First-principles data

Calculations on interstitial H in amorphous In-Ga-Zn-O with an In:Ga:Zn atomic ratio of 1:3:2 (site average) with HSE06 (remark: a learned potential made the glass; not checked against measurements) yield a minimum single-hop proton migration barrier to another O, q = +1 of 0.70 eV.

With HISS, we obtain for interstitial molecular H2 in amorphous InGaZnO4 quenched at 270 K/ps (mean of void-adjacent sites) (remark: a learned potential made the glass; not checked against measurements) a lowest activation barrier ΔE‡ for single-step H2 migration (charge 0) of 0.69 eV and a lowest single-step barrier for H2 → M–H + OH (q = 0) of 0.60 eV.

With HSE06, we obtain for H_i in a-In-Ga-O (In:Ga = 1:2) (site with 1 Ga neighbours, averaged over 7 sites) (remark: a learned potential made the glass; not checked against measurements; in r2SCAN it would probably ionise first at some sites) an easiest single-hop barrier for hydrogen migration among the metal cations, charge state -1 of 0.71 eV.

Calculations on an O vacancy occupied by a single H atom in amorphous In-Ga-Zn-O (In:Ga:Zn = 4:1:1) (mean over 4 sites with 2 In + 1 Ga + 1 Zn around the site) with HSE06 (remark: a learned potential made the glass; not checked against measurements; in r2SCAN it would probably ionise first at some sites) yield an easiest single-hop barrier for hydrogen migration among the metal cations, charge state +1 of 0.93 eV.

Calculations on oxygen vacancy in amorphous mixed In–Zn oxide, metal ratio In:Zn = 1:1 (site average) with HISS (remark: a learned potential made the glass; not checked against measurements) yield a minimum activation energy for a single vacancy jump, charge state +2 of 0.60 eV.

With HSE06 (relaxed in HSE06), we obtain for an O vacancy holding two H in amorphous In-Ga-Zn oxide (In:Ga:Zn = 3:1:2) (mean over sites) (remark: a learned potential made the glass; not checked against measurements; in r2SCAN it would probably ionise first at some sites; a larger cell would probably lower r2SCAN's barrier at some sites) a lowest single-hop energy barrier to rearrangement of two cation-bound H into one cation-bound H and an OH group at net charge 0 of 1.16 eV.

With HSE06, we obtain for an O vacancy in amorphous Ga-Zn oxide (Ga:Zn = 2:1) (mean over sites) (remark: a learned potential made the glass; not checked against measurements) a minimum activation energy for a single vacancy jump, charge state +2 of 0.81 eV.

With HSE06, we obtain for an O vacancy occupied by a single H atom in amorphous In-Ga-Zn-O (In:Ga:Zn = 5:1:3) (N = 5 sites, environment 3 In + 1 Zn, mean) (remark: a learned potential made the glass; not checked against measurements; in r2SCAN it would probably ionise first at some sites) a ΔE‡ of the lowest-barrier hop from H on metal to hydroxyl, defect charge +1 of 1.17 eV.

With HSE06, we obtain for interstitial H in amorphous In-Ga-Zn-O with an In:Ga:Zn atomic ratio of 3:1:1 (mean over 13 sites with 3 In around the hydroxyl's O) (remark: a learned potential made the glass; not checked against measurements) a minimum single-hop proton migration barrier to another O, q = +1 of 0.61 eV.

With HSE06 (relaxed in HSE06), we obtain for an O vacancy in amorphous In-Ga oxide (In:Ga = 3:1) (mean over sites) (remark: a learned potential made the glass; not checked against measurements) a minimum activation energy for a single vacancy jump, charge state +2 of 0.47 eV.

Calculations on an interstitial H2 molecule in amorphous In-Zn oxide (In:Zn = 1:5) (mean over sites beside voids) with HSE06 (remark: a learned potential made the glass; not checked against measurements) yield a lowest single-step barrier for H2 → M–H + OH (q = 0) of 0.46 eV and a lowest activation barrier ΔE‡ for single-step H2 migration (charge 0) of 0.68 eV.

Calculations on interstitial H in amorphous In-Ga-Zn-O with an In:Ga:Zn atomic ratio of 1:1:4 (site average) with r²SCAN (remark: a learned potential made the glass; not checked against measurements) yield a minimum single-hop proton migration barrier to another O, q = +1 of 0.60 eV.